1. amine-functionalized monoclinic HfO2(001) bearing 3.8 bridging NH2 and 3.8 bridging OH groups per square nanometer, surface Hf atom (bonded to 5 O and N, and to F of the adsorbate; 1.3 Å below the adsorbate-free surface's top heavy atom) beside reacted NF3 (split into F2N (on N) and F (on Hf)), surface coverage 0.95 nm⁻²: r2SCAN+rVV10 (remark: the surface is metastable, as it has a lower form; other products may be lower) shortest bond length Hf-O 2.00 Å, longest bond length Hf-O 2.20 Å, bond length Hf-N 2.54 Å, bond length Hf-F (to the adsorbate) 2.10 Å